DFT results

K6Na6Bi3Sb [Cm, no. 8] by PET-OMat-S (machine-learned potential) => modulus of rigidity (Hill average) 5.99 GPa, Young's modulus E in the Hill approximation 15.39 GPa, maximum phonon frequency at Γ (simulation cell) 161.4 cm-1, mixing energy relative to K3Na3Bi2 and K3Na3Sb2 in the P3m1 structure 1.573 meV atom⁻¹, Poisson's ratio (Voigt–Reuss–Hill average) 0.284, longitudinal wave speed cL in a polycrystal 2.558 km/s
HfTa2VC3 [R3m, no. 160], neutral point defect Hf_V, 28-site supercell by HSE06 => density of electronic states g(E) within roughly 0.4 eV on either side of the Fermi level 0.385 states/eV per atom
TiRu2NiAl2 [P4mm, no. 99], point defect Hf_Ti, 1 in every 4 substituted by OFR2 (remark: doubtful: it includes the strain energy of another functional's geometry) => energy of substitution 0.28 eV
La2Pt6Zn, thin film exposing the (0001) face, slab thickness of about 12 Å, indexed in the ordered cell, Pt atoms nearest the surface replaced with Ir by r2SCAN => density of electronic states g(E) within roughly 0.2 eV on either side of the Fermi level 0.891 states/eV per atom